Calculated properties

1. silver copper aluminum sulfide (AgCuAl<sub>2</sub>S<sub>4</sub>) (Pc), (110) facet: DFT-r2SCAN surface energy per unit area 0.53 J m-2
2. intermetallic YMgCu<sub>4</sub> (P6<sub>3</sub>mc), (10-12) facet: DFT-r2SCAN surface energy per unit area 1.45 J m-2
3. ordered Hf<sub>0.125</sub>Ti<sub>0.875</sub> (P-6m2), (11-20) facet: DFT-r2SCAN surface energy per unit area 2.00 J m-2
4. indium tin antimonide (InSn<sub>2</sub>Sb) (R3m), (11-20) facet: r2SCAN+rVV10 surface energy per unit area 0.68 J m-2
5. PtAs2O6 (P-31m), (11-20) surface: DFT-r2SCAN surface energy per unit area 0.76 J m-2
6. intermetallic FeGa (P4/mmm), (201) facet: DFT-r2SCAN surface energy per unit area 1.40 J m-2
7. BaHgSnTe4 (Fdd2), (100) surface: r2SCAN+rVV10 surface energy per unit area 0.43 J m-2
8. Na3MoN3 (Cmc21), (110) surface: DFT-r2SCAN surface energy per unit area 0.88 J m-2
9. wadsleyite (magnesium orthosilicate), (001) facet: DFT-r2SCAN surface energy per unit area 1.53 J m-2
10. Mg<sub>2</sub>BO<sub>4</sub>H (P2<sub>1</sub>), (001) facet: r2SCAN+rVV10 surface energy per unit area 0.66 J m-2
11. MnGa (I41/amd), (114) surface: DFT-r2SCAN surface energy per unit area 1.37 J m-2
12. Zr3NbMo4N8 (Pm), (001) surface: DFT-r2SCAN surface energy per unit area 2.17 J m-2
13. La2ZnO2 (I4/mmm), (102) surface: DFT-r2SCAN surface energy per unit area 0.54 J m-2
14. Ta3Te (C2/m), (001) surface: DFT-r2SCAN surface energy per unit area 0.04 J m-2
15. Mn2Fe5GaN8 (Cmm2), (021) surface: DFT-r2SCAN surface energy per unit area 1.69 J m-2
16. cobalt palladium silicide (CoPd<sub>5</sub>Si<sub>2</sub>) (P2<sub>1</sub>/m), (100) facet: DFT-r2SCAN surface energy per unit area 1.68 J m-2
17. NbO-type molybdenum mononitride, (100) facet: DFT-r2SCAN surface energy per unit area 1.79 J m-2
18. intermetallic Ni<sub>4</sub>Pd<sub>3</sub>Cu (P4mm), (113) facet: DFT-r2SCAN surface energy per unit area 1.77 J m-2
19. tellurite (tellurium dioxide), (001) facet: r2SCAN+rVV10 surface energy per unit area 0.23 J m-2
20. MgZn3O4 (Cm), (11-1) surface: DFT-r2SCAN surface energy per unit area 1.21 J m-2
21. lanthanum iron oxide (LaFe<sub>3</sub>O<sub>6</sub>) (Iba2), (110) facet: DFT-r2SCAN (remark: perhaps lowered by a distortion) surface energy per unit area 1.04 J m-2
22. lutetium manganese cobalt silicide (LuMnCoSi<sub>2</sub>) (P4/nmm), (102) facet: DFT-PBEsol surface energy per unit area 2.28 J m-2
23. intermetallic Li<sub>3</sub>GaBi<sub>2</sub> (Ibam), (141) facet: r2SCAN+rVV10 surface energy per unit area 0.45 J m-2
24. Ba<sub>3</sub>SbI<sub>3</sub> (Pm-3m), (210) facet: DFT-r2SCAN surface energy per unit area 0.30 J m-2